First-principles data

At the HSE06 level, NbWVC3 [Amm2] shows a volume per atom of 10.2 Å3/atom.
At the GGA-PBEsol level, alpha′-Ag3In [Pm-3m] (+0.5% uniaxial strain along [111]) shows a mean density of states in a window of roughly ±0.2 eV centred on EF of 0.295 states/eV per atom and an avg. Fermi velocity vF of 12.21 10⁵ m/s.
According to GAM, Sc4YN5 [I4/m] has a formation energy from the elements of -1.21 eV per atom.
According to r2SCAN+rVV10+SOC, Pb₃CdTe₄ [No. 47] has a formation energy from the elements of -0.39 eV per atom.
According to HSE06, KCdSb [No. 194] has a theoretical energy gap of 0.72 eV.
At the PET-MAD-S 1.6 (machine-learned potential) level, InGa₅P₃Sb₃ [No. 156] (ε_biax = -3% in the (112̄0) plane) shows a volume per atom of 24.4 Å3/atom.
At the r²SCAN level, CaZnSi [No. 12] shows a mean density of states in a window of roughly ±0.2 eV centred on EF of 0.246 states/eV per atom, a Drude plasma energy ħω_p averaged over directions of 2.811 eV and a ρ0λ averaged over transport directions of 33.04 10⁻¹⁶ Ω m².
At the r²SCAN level, Mn3Co4Ge [I4/mmm] (+1.6% biaxial strain in the (100) plane, other dimensions held) shows a mean density of states in a window of roughly ±0.2 eV centred on EF of 0.659 states/eV per atom, a DOS spin polarization near EF of 67.95 %, a largest single-site spin moment (m_max) of 3.207 Bohr magnetons, an energy difference ΔE with respect to the unstrained lattice of 8.670 meV per atom and a ⟨σ∥⟩ (tension positive) of 7.084 GPa.
According to r2SCAN+D3(BJ), Cs₂Pd₂PtSe₄ [No. 69] (ε_biax = -1.5% in the (010) plane) has an energy difference ΔE with respect to the unstrained lattice of 1.553 meV per atom and a ⟨σ∥⟩ (tension positive) of -0.594 GPa.
According to r²SCAN, FrYS₂ [No. 194] has a lowest optical phonon frequency at Γ (imaginary shown as negative) of 35.94 1/cm, an average ε∞ of 4.722, a n_avg (long-wavelength limit, mean over directions) of 2.173 and a ne − no of -0.080.
At the HSE06 level, BaSrIn [No. 216] shows a lowest optical phonon frequency at Γ (imaginary shown as negative) of 87.23 1/cm.
According to GGA-PBEsol, Hf4N [Pm-3m] has a mean density of states in a window of roughly ±0.2 eV centred on EF of 0.809 states/eV per atom, a Voigt–Reuss–Hill shear modulus of 91.31 GPa, an E_Hill of 230.2 GPa, an elastic stiffness constant C11 of 260.5 GPa, an elastic stiffness constant C12 of 110.0 GPa and an elastic stiffness constant C44 of 103.9 GPa.
According to r²SCAN, Hg₂ZnTe₃ [No. 44] has a formation energy from the elements of -0.31 eV per atom.
According to r²SCAN, TiIrBi [No. 216] (constrained to the TiCoBi lattice) has an average distance from each atom to its closest neighbor of 2.593 Å and a ⟨dNN⟩ (Ir site, 8-fold coordination) of 2.593 Å.
At the GGA-PBEsol level, Sc₂AlN₃ [No. 139] (under 4.5 GPa) shows a lowest optical phonon frequency at Γ (imaginary shown as negative) of 172.0 1/cm.
At the PET-OMat-S (machine-learned potential) level, Ta₂Ni [No. 69] (remark: without LO-TO splitting) shows a highest-frequency Γ mode without LO–TO splitting of 212 1/cm.